When Ca₂Pd₃ (Immm) is calculated with r2SCAN (remark: metallic, and in good metals electrons carry most of the heat), the electronic thermal conductivity by Wiedemann Franz at 300 K is 68 W/(m K), the bulk over shear modulus is 2.88, the longitudinal sound speed is 4.28 km/s, the transverse sound speed is 2.08 km/s, the mean sound speed is 2.34 km/s, the Debye temperature is 253 K and the minimum lattice thermal conductivity is 0.62 W/(m K).
When U₂Os₂Zn (Immm) is calculated with r2SCAN, the mean interband ε2 from 800 to 2500 nm is 44.